Computed values

Crystal, Case, Theory, Remark, "Si 2p3/2 core ionization energy (relative to the vacuum level of the surface with no adsorbate, calibrated using one experimental peak) [eV]", Binding energy offset of the silicon 2p3/2 photoemission peak from the substrate's own peak [eV]
Si(100)-(2×1):H with H–Si–Si–H dimers, "surface Si atom (bonded to H and 2 Si, and to S of the adsorbate; 0.1 Å above the adsorbate-free surface's top heavy atom) beside reacted SO2 (inserted into a surface Si-Si bond), θ = 0.85 nm⁻²", PBEsol ΔSCF on r²SCAN+rVV10 geometries, "its lab check passed, but had no case like this; other products may be lower", 104.32, 0.33